{"compound": "Ir4Mn3Al", "space_group": "Im-3m", "method": "DFT-PBE", "density of states within about 0.4 eV of the Fermi level [states/eV per atom]": 0.604, "spin polarisation near the Fermi level [%]": 68.57, "largest spin moment on one atom [μB]": 3.344}
{"compound": "B₂NP", "space_group": "No. 156", "method": "DFT-r2SCAN", "lattice constant a [Å]": 2.890, "lattice constant c [Å]": 4.857}
{"compound": "AlGa₂InO₆", "space_group": "No. 146", "system": "neutral indium vacancy, 40-atom simulation cell", "method": "HSE06@PBE", "calculated widest gap near the Fermi level [eV]": 2.280, "calculated gap between filled and empty levels [eV]": 0.149, "net spin moment of the cell [μB]": 3, "largest spin moment on one atom [μB]": 0.319}
{"compound": "CuNi", "space_group": "No. 12", "system": "(100) face, film thickness 9.9 Å", "method": "DFT-PBEsol", "density of states within about 0.2 eV of the Fermi level [states/eV per atom]": 1.048, "spin polarisation near the Fermi level [%]": -59.10, "largest spin moment on one atom [μB]": 0.518}
{"compound": "In₅P₃As₂", "space_group": "No. 44", "system": "(100) face, film thickness 4.3 Å", "method": "DFT-PBE", "surface energy [J/m2]": 0.43}
{"compound": "Ti₄Ge₂Ni₃Si₃", "space_group": "No. 5", "method": "optB88-vdW", "remark": "doubtful: it includes the strain energy of another functional's geometry", "energy of mixing from Ti2GeSi3 and Ti2GeNi3 in the C2 structure [meV/atom]": 87.30}
{"compound": "NbWSe2Te2", "space_group": "P-6m2", "method": "r2SCAN+rVV10", "elastic constant C44 [GPa]": 14.35, "Poisson's ratio (Hill average)": 0.376}
{"compound": "Ga₃Mg", "space_group": "No. 194", "system": "neutral magnesium vacancy, supercell of 24 atoms, under magnesium-rich conditions", "method": "DFT-PBEsol", "remark": "doubtful", "formation energy [eV]": 0.50}
{"compound": "ZrHf₂Se₅Te", "system": "neutral tellurium-on-selenium antisite defect (site 3 of 5) in a sheet, 27-atom simulation cell", "method": "DFT-PBE", "remark": "doubtful", "density of states within about 0.4 eV of the Fermi level [states/eV per atom]": 0.157}
{"compound": "columbite-type tin dioxide", "system": "(100) face, film thickness 4.8 Å", "method": "rigid-ion Morse (force field)", "surface energy [J/m2]": 2.62}
{"compound": "Mo₂Nb", "space_group": "No. 164", "system": "(101̄0) face, film thickness 10.5 Å", "method": "DFT-PBEsol", "remark": "doubtful: the cells may differ in a second way, such as a distortion that only some of them made, so their differences needn't come from the stated change", "density of states within about 0.2 eV of the Fermi level [states/eV per atom]": 1.046}
{"compound": "LiSbSe2", "space_group": "P21/m", "system": "(010) surface, 11.5 Å film", "method": "revPBE+D3(BJ)", "calculated band gap [eV]": 0.45}
{"compound": "Mg4Sb2O", "space_group": "I4/mmm", "system": "(001) surface, 21.6 Å film", "method": "DFT-r2SCAN", "ionization potential [eV]": 4.37}
{"compound": "Mg3Sn", "space_group": "P63/mmc", "system": "neutral Sn vacancy, 24-atom cell, Sn-rich", "method": "PET-OMAD-S (machine-learned potential)", "formation energy [eV]": 1.52}
{"compound": "TiMoC", "space_group": "P3m1", "system": "(11-20) surface, 6.0 Å film", "method": "DFT-PBE", "density of states within about 0.2 eV of the Fermi level [states/eV per atom]": 0.861}
{"compound": "LuAlO3", "space_group": "R3c", "system": "Cd substituting for Al, 12.5% Cd", "method": "DFT-PBEsol", "net spin moment of the cell [μB]": 0.999, "largest spin moment on one atom [μB]": 0.094}
{"compound": "β-tin", "system": "(110) face, film thickness 10.3 Å", "lab value": "Sn (I41/amd): work function = 4.38 eV (average of many determinations)", "method": "RPBE", "work function [eV]": 4.10}
{"compound": "HfTi2VO8", "space_group": "Cm", "method": "WC", "magnetic moment [μB/atom]": 0.08}
{"compound": "Ba₅Si₃", "space_group": "No. 130", "method": "DFT-PBEsol", "remark": "doubtful: the average over energy may be far from the value at the Fermi level itself, and can even change the other way", "density of states within about 0.4 eV of the Fermi level [states/eV per atom]": 0.651}
{"compound": "MoW₂S₄Se₂", "space_group": "No. 8", "method": "PBE+D3(BJ)", "calculated band gap [eV]": 0.80}
{"compound": "MoSnV₂O₈", "space_group": "No. 71", "method": "WC", "density of states within about 0.4 eV of the Fermi level [states/eV per atom]": 0.474, "spin polarisation near the Fermi level [%]": 80.62, "largest spin moment on one atom [μB]": 1.277}
{"compound": "WSSe", "system": "substitutional bismuth impurity at the sulfur site in a sheet, on 1 of 12 sublattice sites", "method": "DFT-PBE", "calculated widest gap near the Fermi level [eV]": 1.385, "calculated gap between filled and empty levels [eV]": 0.000}
{"compound": "Pt₃TiSi₄", "space_group": "No. 6", "method": "DFT-r2SCAN", "lattice constant a [Å]": 5.542, "lattice constant b [Å]": 3.564, "lattice constant c [Å]": 6.191}
{"compound": "ZnMg₂O₃", "space_group": "No. 71", "system": "substitutional indium impurity at the zinc site, on 1 of 5 sublattice sites", "method": "DFT-PBE", "substitution energy [eV]": 2.14}
{"compound": "ZrHf₄Se₁₀", "space_group": "No. 12", "method": "GLLB-SC", "remark": "doubtful", "electron effective mass [m_e]": 0.53}
{"compound": "MoWS₂Se₂", "space_group": "No. 156", "system": "neutral interstitial copper atom, relative to the pure elements, supercell of 24 atoms", "method": "PET-OMAD-S (machine-learned potential)", "remark": "doubtful: it includes the strain energy of another functional's geometry", "formation energy [eV]": 0.62}
{"compound": "monoclinic zirconia", "system": "(010) face, film thickness 10.4 Å", "lab value": "ZrO2 (monoclinic, P21/c): mean surface energy = 3.4 J/m² (surface enthalpy, anhydrous surface, averaged over facets, calorimetry on nanoparticles)", "method": "DFT-r2SCAN", "surface energy [J/m2]": 2.60}
{"compound": "lanthanum yttrium oxide", "space_group": "No. 164", "system": "substitutional nitrogen impurity at the oxygen site (next to 4 Y), N doping level: 5.56%", "method": "DFT-r2SCAN", "net spin moment of the cell [μB]": 1, "largest spin moment on one atom [μB]": 0.496}
{"compound": "Ga₂AlAs₃", "space_group": "No. 156", "system": "(112̄0) face, film thickness 4.0 Å", "method": "HSE06@PBE", "electron affinity [eV]": 3.37}
{"compound": "lead iodide", "space_group": "No. 186", "system": "2D form, 4L", "method": "HSE06@PBE", "electron affinity [eV]": 3.65}
{"compound": "TiSiC₂", "space_group": "No. 186", "system": "neutral titanium vacancy, 32-atom simulation cell", "method": "DFT-HSE06", "remark": "doubtful: the moment doesn't fit the electron count, so bands are partly filled on this k-mesh", "calculated widest gap near the Fermi level [eV]": 0.283, "calculated gap between filled and empty levels [eV]": 0.000, "net spin moment of the cell [μB]": 1.5, "largest spin moment on one atom [μB]": 0.349}
{"compound": "Ga₄SbAs₃", "space_group": "No. 215", "system": "neutral arsenic vacancy, 32-atom simulation cell", "method": "PBE+D3(BJ)", "calculated gap between filled and empty levels [eV]": 0.000}